ferroelectric lithium metatantalate in R3c, Ta-on-Li antisite defect, optimal growth conditions for forming the defect | r2SCAN with HSE06 band edges (remark: further charges may be stable) | formation energy with Fermi level at valence band top (charge +4) -15.29 eV | formation energy with Fermi level at valence band top (charge +3) -10.96 eV | formation energy with Fermi level at valence band top (charge +2) -6.63 eV
BaHfN2 in P4/nmm, Ba on Hf's site | r2SCAN with HSE06 band edges | transition level above valence band (-1/-2) 1.43 eV | transition level below conduction band (-1/-2) 0.86 eV
Zr<sub>x</sub>Ru<sub>1−x</sub>O<sub>2</sub> (x = 0.938) in P2<sub>1</sub>/c, chemically disordered alloy | hybrid DFT (HSE06) | calculated band gap 2.31 eV
WSrBa<sub>2</sub>O<sub>6</sub> in R-3, N-for-O substitution, optimal growth conditions for forming the defect | r2SCAN with HSE06 band edges | formation energy with Fermi level in mid gap 1.78 eV
ZnSr<sub>2</sub>P<sub>2</sub> in Ibam, Sr vacancy | r2SCAN+rVV10 with HSE06 band edges | transition level above valence band (+2/0) 0.17 eV | transition level below conduction band (+2/0) 1.23 eV | transition level above valence band (0/-2) 0.29 eV | transition level below conduction band (0/-2) 1.11 eV
Sr<sub>x</sub>Ba<sub>1−x</sub>Gd<sub>2</sub>O<sub>4</sub> (x = 0.375) in Pnma, chemically disordered alloy | DFT (r2SCAN) | mean nearest neighbour distances (Sr–O) 2.75 Å | mean nearest neighbour distances (Ba–O) 2.81 Å
CdAg<sub>2</sub>SiTe<sub>4</sub>(101) surface in I-42m, terminated by a half layer of Cd over Te | r2SCAN+rVV10 | mean surface energy 0.41 J/m² | mean tensile surface stress averaged over directions 0.0 N/m
BaCuO2(O2) in P-1, (100) surface, ending in O over O and O, from the bulk band edges | hybrid DFT (HSE06) | ionization energy 6.11 eV